Task: estimate the DD-PBE0 on HSE06 geometries result for interstitial H next to interstitial O in monoclinic HfO2 (P21/c) (charge 0, spin 1/2, about C1 symmetry, nucleus: Hf with 8 O at 2.09 to 2.38 Å, 2.19 Å from the atom with the most spin) (remark: this charge is never the stable one; the isotropic part lacks core polarization).
Answer: A_iso(¹⁷⁷Hf) -14.9 MHz and axial hyperfine constant b of hafnium-177 with A∥ = a + 2b -0.60 MHz